a single gas-phase pair of neutral F and Ni atoms (lowest-lying state found, central collision (b = 0), energy in the centre-of-mass frame) was studied in scalar-relativistic CCSD(T) (remark: not checked against measurements), where its minimum interatomic separation R<sub>min</sub> in a collision at 1000 eV equals 0.3955 Å and its minimum interatomic separation R<sub>min</sub> in a collision at 3000 eV equals 0.2521 Å. a single gas-phase pair of neutral H and W atoms (lowest-lying state found, central collision (b = 0), energy in the centre-of-mass frame) was studied in scalar-relativistic Hartree-Fock (remark: not checked against measurements), where its minimum interatomic separation R<sub>min</sub> in a collision at 300 eV equals 0.3691 Å, its minimum interatomic separation R<sub>min</sub> in a collision at 1000 eV equals 0.2223 Å and its minimum interatomic separation R<sub>min</sub> in a collision at 3000 eV equals 0.1287 Å. a single gas-phase pair of neutral Li and Mg atoms (lowest-lying state found, central collision (b = 0), energy in the centre-of-mass frame) was studied in scalar-relativistic CCSD(T) (remark: not checked against measurements), where its minimum interatomic separation R<sub>min</sub> in a collision at 1 eV equals 2.086 Å, its minimum interatomic separation R<sub>min</sub> in a collision at 3 eV equals 1.673 Å, its minimum interatomic separation R<sub>min</sub> in a collision at 10 eV equals 1.154 Å, its minimum interatomic separation R<sub>min</sub> in a collision at 30 eV equals 0.827 Å, its minimum interatomic separation R<sub>min</sub> in a collision at 100 eV equals 0.570 Å and its minimum interatomic separation R<sub>min</sub> in a collision at 300 eV equals 0.3558 Å. Within scalar-relativistic CCSD(T), a single gas-phase pair of neutral Br and Os atoms (lowest-lying state found, central collision (b = 0), energy in the centre-of-mass frame) (remark: not checked against measurements; lacks spin-orbit coupling, which matters here) is found to have a minimum interatomic separation R<sub>min</sub> in a collision at 1 eV of 1.843 Å, a minimum interatomic separation R<sub>min</sub> in a collision at 3 eV of 1.770 Å, a minimum interatomic separation R<sub>min</sub> in a collision at 10 eV of 1.621 Å, a minimum interatomic separation R<sub>min</sub> in a collision at 30 eV of 1.419 Å and a minimum interatomic separation R<sub>min</sub> in a collision at 100 eV of 1.165 Å. Within scalar-relativistic MP2, a single gas-phase pair of neutral Zn and Ba atoms (lowest-lying state found, central collision (b = 0), energy in the centre-of-mass frame) (remark: not checked against measurements) is found to have a minimum interatomic separation R<sub>min</sub> in a collision at 1000 eV of 0.652 Å and a minimum interatomic separation R<sub>min</sub> in a collision at 3000 eV of 0.4634 Å. a single gas-phase pair of neutral Br and Re atoms (lowest-lying state found, central collision (b = 0), energy in the centre-of-mass frame) was studied in scalar-relativistic Hartree-Fock (remark: not checked against measurements), where its minimum interatomic separation R<sub>min</sub> in a collision at 300 eV equals 0.927 Å, its minimum interatomic separation R<sub>min</sub> in a collision at 1000 eV equals 0.683 Å and its minimum interatomic separation R<sub>min</sub> in a collision at 3000 eV equals 0.505 Å. a single gas-phase pair of neutral Ga and Sn atoms (lowest-lying state found, central collision (b = 0), energy in the centre-of-mass frame) was studied in scalar-relativistic CCSD(T) (remark: not checked against measurements), where its minimum interatomic separation R<sub>min</sub> in a collision at 1 eV equals 1.973 Å, its minimum interatomic separation R<sub>min</sub> in a collision at 3 eV equals 1.845 Å, its minimum interatomic separation R<sub>min</sub> in a collision at 10 eV equals 1.626 Å, its minimum interatomic separation R<sub>min</sub> in a collision at 30 eV equals 1.382 Å, its minimum interatomic separation R<sub>min</sub> in a collision at 100 eV equals 1.115 Å and its minimum interatomic separation R<sub>min</sub> in a collision at 300 eV equals 0.886 Å. a single gas-phase pair of neutral Fe and Hf atoms (lowest-lying state found, central collision (b = 0), energy in the centre-of-mass frame) was studied in scalar-relativistic MP2 (remark: not checked against measurements; lacks spin-orbit coupling, which matters here; less sure, as one determinant describes the pair poorly), where its minimum interatomic separation R<sub>min</sub> in a collision at 100 eV equals 1.023 Å.